First-principles data

formula  space group  system  theory  remark  result
Al2Pt4YMg  R-3m  -  PET-OMat-S (machine-learned potential)  -  lowest Γ-point phonon frequency excluding acoustic modes (imaginary reported as negative) 63.24 cm⁻¹
2H-MoTe2  P63/mmc  Al substituting for Mo, 1 in 8  PBEsol+DMFT  -  long-time d-shell moment in the paramagnet (maximum over sites) 0.443 μ_B; maximum equal-time d-shell moment 1.845 μ_B
(0001) Cu9NiPt2 surface  P-3m1  6.3 Å slab  r2SCAN meta-GGA  doubtful  workfunction 5.0 eV
(11-20) ReZnF6 surface  R-3  10.3 Å slab  HISS  -  total magnetic moment per atom 0.4 μ_B/atom
Al2PtHf2  P4/mbm  Zn substitutional on Al, substitution level 1/16  r²SCAN+SOC  -  density of states N(E) averaged over approximately EF ± 0.4 eV 0.376 states/eV per atom
Mg3Se2Te  Cc  Sb substitutional on Se (site 1 of 2), substitution level 1/16  vdW-DF-cx  -  total magnetic moment per cell 1 μ_B; max. atomic spin moment ms 0.244 μ_B
ordered PtSe0.75S0.25  Pm-3m  -  BEEF-vdW  doubtful: the cell and its end members may not have kept one structure  mixing energy relative to PtS and PtSe in the Fm-3m structure 22.30 meV/atom
Pt2ScSi2  P4/nmm  Ni substitutional on Si (4-fold site), substitution level 1/16  r2SCAN meta-GGA  doubtful  substitutional energy 0.5 eV
NbTaSe8ICl  P1  -  MGGAC  -  theoretical energy gap 0.0 eV
(110) AlNiIrZr surface  F-43m  6.6 Å slab  PET-OMat-S (machine-learned potential)  -  surface energy γ 1.5 J m-2
GeSi4C  Imm2  neutral C vacancy defect, 30-atom cell, chemical potentials of the pure elements  GGA-PBEsol  -  formation energy E_f 0.8 eV
Cu4Sr4Si7Ge  Cm  -  GGA-PBEsol  -  mean Si–neighbor distance (3 nearest neighbors) 2.414 Å; mean Ge–neighbor distance (3 nearest neighbors) 2.459 Å
AgPt2  I4/mmm  Au substitutional on Pt, substitution level 1/18  r²SCAN+SOC  doubtful: it includes the strain energy of another functional's geometry  substitutional energy 0.0 eV
Mg5Zn4Al4  I4/m  -  r2SCAN meta-GGA  -  a-axis lattice constant 10.79 Å; c-axis lattice parameter 4.037 Å; density 3.470 g/cm³; mean nearest-neighbour distance 2.666 Å; shortest interatomic distance 2.584 Å
C15 TiCo2  Fd-3m  Ge substituting for Ti, 12.5% Ge  r2SCAN meta-GGA  -  a-axis lattice constant 6.676 Å; average distance from the dopant site to its 16 nearest neighbors 2.792 Å; relative change in mean atomic volume 4.513 %
(11-20) AlCu6 surface  R-3m  6.5 Å slab  HSE06 hybrid DFT  -  workfunction 4.2 eV
ZnCd2PbSe4  Cm  -  HSE06 hybrid DFT  -  theoretical energy gap 0.9 eV
ordered Zr0.875Ti0.125N  P4/mmm  neutral interstitial H, 32-atom cell, chemical potentials of the pure elements  r2SCAN meta-GGA  -  formation energy E_f 1.4 eV
(11-20) CuBaTeO6 surface  P312  5.1 Å slab  PBEsol+DMFT  -  theoretical energy gap 0.0 eV
AlAgTe2  I-42d  Fe substitutional on Al, substitution level 1/8  TASK  -  total magnetic moment per cell 4.999 μ_B; max. atomic spin moment ms 3.763 μ_B
Heusler AlCu2Ti  -  Zn substitutional on Al, substitution level 1/8  r2SCAN meta-GGA  -  density of states N(E) averaged over approximately EF ± 0.4 eV 0.398 states/eV per atom
MnInI3  C2/m  -  r2SCAN meta-GGA  not the ground state  total magnetic moment per atom 1.0 μ_B/atom
TiAuIn2  P4/mmm  Al substituting for In, 1 in 16  r2SCAN meta-GGA  -  density of states N(E) averaged over approximately EF ± 0.4 eV 0.523 states/eV per atom
Hf8C5N3  R-3m  neutral Hf vacancy (next to 3 C and 3 N), 32-atom cell, from the pure elements  MS-B86bl  doubtful: it includes the strain energy of another functional's geometry  formation energy E_f 5.7 eV